First-principles data

## Ge3N4 [P63/m], β-Si3N4-type structure, in tension along [2-1-10], other stresses relaxed
r²SCAN results
volumetric strain at a tensile strain of 15%: 6.2 %
volumetric strain at a tensile strain of 17.5%: 7.3 %
volumetric strain at a tensile strain of 18.8%: 7.7 %
volumetric strain at a tensile strain of 19.4%: 7.7 %

## W5Si3 [No. 140], W5Si3 prototype, [001] tensile loading, all other stresses zero
r²SCAN results
volumetric strain at a tensile strain of 1%: 0.5 %
volumetric strain at a tensile strain of 2.5%: 1.3 %
volumetric strain at a tensile strain of 5%: 2.5 %

## TaN [No. 189], ε phase, tension parallel to [2-1-10] under uniaxial-stress conditions
r²SCAN results
volumetric strain at a tensile strain of 1%: 0.5 %
volumetric strain at a tensile strain of 2.5%: 1.3 %
volumetric strain at a tensile strain of 5%: 2.6 %
volumetric strain at a tensile strain of 7.5%: 4.0 %
volumetric strain at a tensile strain of 10%: 5.4 %
volumetric strain at a tensile strain of 12.5%: 6.8 %

## LiTaO3 [No. 161], LiNbO3-type, equibiaxial tensile strain in the (0001) plane, relaxed along the plane normal
r²SCAN results
remark: the structure may change to another form before the highest stress; past the first instability in r2SCAN
ΔV/V0 at 14.5% biaxial strain: 25.8 %
ΔV/V0 at 15% biaxial strain: 26.5 %
ΔV/V0 at 16% biaxial strain: 28.4 %
ΔV/V0 at 18% biaxial strain: 31.2 %
ΔV/V0 at 20% biaxial strain: 34.5 %
ΔV/V0 at 22% biaxial strain: 38.3 %

## ZrC [No. 225], stretched along [110], otherwise unconstrained
r²SCAN results
remark: past the first instability in r2SCAN
volumetric strain at a tensile strain of 15%: 9.4 %
volumetric strain at a tensile strain of 17.5%: 11.1 %
volumetric strain at a tensile strain of 20%: 12.8 %
volumetric strain at a tensile strain of 22.5%: 14.5 %
volumetric strain at a tensile strain of 25%: 16.2 %
volumetric strain at a tensile strain of 27.5%: 18.0 %

## Ru [No. 225], stretched along [111] with all other stress components relaxed to a constant 4 GPa hydrostatic pressure, stress and strain in excess of their hydrostatic values
r²SCAN results
remark: past the first instability in r2SCAN
volumetric strain at a tensile strain of 20%: 13.5 %
volumetric strain at a tensile strain of 22.5%: 15.2 %
volumetric strain at a tensile strain of 25%: 16.7 %

## Pt2Si [No. 139], stretched along [001], otherwise unconstrained
r²SCAN results
remark: past the first instability in r2SCAN
volumetric strain at a tensile strain of 17.5%: 8.2 %
volumetric strain at a tensile strain of 20%: 9.6 %
volumetric strain at a tensile strain of 22.5%: 11.0 %
volumetric strain at a tensile strain of 25%: 12.5 %
volumetric strain at a tensile strain of 27.5%: 14.1 %
volumetric strain at a tensile strain of 30%: 15.6 %

## BN [No. 194], layered hexagonal form, [10-10] tension, lateral stresses zero
r²SCAN+rVV10 results
volumetric strain at a tensile strain of 1%: 0.8 %
volumetric strain at a tensile strain of 2.5%: 1.9 %
volumetric strain at a tensile strain of 5%: 3.9 %
volumetric strain at a tensile strain of 7.5%: 5.7 %
volumetric strain at a tensile strain of 10%: 7.8 %
volumetric strain at a tensile strain of 12.5%: 9.1 %